Formula & Symmetry & Method & Result \\
\hline
monoclinic calcium scandium antimonide Ca$_{2}$Sc$_{3}$Sb$_{4}$ & No. 14 & r2SCAN+rVV10 & electrons per atom (filled shells, Sc 3d) 1.9; band centre from the Fermi level (filled shells, Sc 3d) -2.37 eV; electrons per atom (filled shells, Sb 5s) 1.7; band centre from the Fermi level (filled shells, Sb 5s) -9.88 eV; electrons per atom (filled shells, Sb 5p) 4.3; band centre from the Fermi level (filled shells, Sb 5p) -3.07 eV \\
rhombohedral intermetallic Sc$_{4}$AuZnGa$_{2}$ & No. 166 & r2SCAN meta-GGA & electrons per atom (filled shells, Ga 4s) 1.3; band centre from the Fermi level (filled shells, Ga 4s) -6.69 eV; electrons per atom (filled shells, Ga 4p) 2.9; band centre from the Fermi level (filled shells, Ga 4p) -2.44 eV \\